Computed values

Task: estimate the r2SCAN+rVV10 result for monoclinic NaBSe3 (Cc) (no spin).
Answer: mass per unit volume 4.00 g/cm^3 and cohesive energy (E_coh) 3.62 eV atom⁻¹

Q: What does r2SCAN+rVV10 give for hexagonal CsZnBi (P6_3/mmc)?
A: The mass per unit volume is 5.90 g/cm^3, the decomposition energy (negative if stable) is -20 meV per atom, the cohesive energy (E_coh) is 2.05 eV atom⁻¹ and the D(E_F) is 0.02 per eV per atom.

Q: What does GGA-PBE give for ErSeI (Pmmn)?
A: The mass per unit volume is 5.17 g/cm^3 and the decomposition energy (negative if stable) is -16 meV per atom.

Q: What does r2SCAN+rVV10 give for hexagonal LuSCl (P6_3mc)?
A: The mass per unit volume is 5.25 g/cm^3, the decomposition energy (negative if stable) is 94 meV per atom and the cohesive energy (E_coh) is 5.37 eV atom⁻¹.

Task: estimate the r²SCAN result for tetragonal MnRhSn4 (I422).
Answer: mass per unit volume 8.68 g/cm^3, cohesive energy (E_coh) 3.78 eV atom⁻¹ and D(E_F) 0.329 per eV per atom

Q: What does r²SCAN give for rhombohedral Y2PS (R-3m)?
A: The mass per unit volume is 4.53 g/cm^3, the decomposition energy (negative if stable) is -5 meV per atom, the cohesive energy (E_coh) is 5.79 eV atom⁻¹ and the D(E_F) is 0.31 per eV per atom.

Task: estimate the r²SCAN result for hexagonal BaPt3Au2 (P6/mmm).
Answer: mass per unit volume 15.22 g/cm^3, cohesive energy (E_coh) 4.88 eV atom⁻¹ and D(E_F) 0.60 per eV per atom

Task: estimate the r²SCAN result for orthorhombic MnNi4Pt (Amm2).
Answer: mass per unit volume 11.28 g/cm^3, decomposition energy (negative if stable) 48 meV per atom, cohesive energy (E_coh) 4.79 eV atom⁻¹ and D(E_F) 0.66 per eV per atom

Q: What does r²SCAN give for hexagonal LuAuAl (P-62m)?
A: The mass per unit volume is 11.16 g/cm^3, the cohesive energy (E_coh) is 4.63 eV atom⁻¹ and the D(E_F) is 0.49 per eV per atom.

Q: What does r²SCAN give for orthorhombic HfFeSi2 (Immm)?
A: The mass per unit volume is 8.63 g/cm^3, the decomposition energy (negative if stable) is 2 meV per atom, the cohesive energy (E_coh) is 5.67 eV atom⁻¹ and the D(E_F) is 0.40 per eV per atom.

Q: What does r²SCAN give for tetragonal GdIr2Be2 (I4/mmm)?
A: The mass per unit volume is 12.30 g/cm^3, the decomposition energy (negative if stable) is 43 meV per atom, the cohesive energy (E_coh) is 5.76 eV atom⁻¹ and the D(E_F) is 0.33 per eV per atom.

Q: What does r2SCAN+rVV10 give for orthorhombic ordered RbMgAs0.5P0.5 (Amm2)?
A: The mass per unit volume is 3.16 g/cm^3, the decomposition energy (negative if stable) is 52 meV per atom and the cohesive energy (E_coh) is 2.75 eV atom⁻¹.

Q: What does r2SCAN+rVV10 give for tetragonal CaIn4Cl6 (P4/mnc)?
A: The mass per unit volume is 3.84 g/cm^3, the decomposition energy (negative if stable) is 41 meV per atom and the cohesive energy (E_coh) is 3.34 eV atom⁻¹.

Task: estimate the r²SCAN result for orthorhombic H2Si3O5 (Ama2).
Answer: mass per unit volume 1.20 g/cm^3, decomposition energy (negative if stable) 39 meV per atom and cohesive energy (E_coh) 5.52 eV atom⁻¹

Task: estimate the r2SCAN+U result for trigonal VTcCl6 (P312).
Answer: mass per unit volume 3.05 g/cm^3 and decomposition energy (negative if stable) -40 meV per atom

Task: estimate the GGA-PBE result for hexagonal MnCoAs (P-62m).
Answer: mass per unit volume 8.14 g/cm^3, decomposition energy (negative if stable) 14 meV per atom, cohesive energy (E_coh) 4.20 eV atom⁻¹ and D(E_F) 0.49 per eV per atom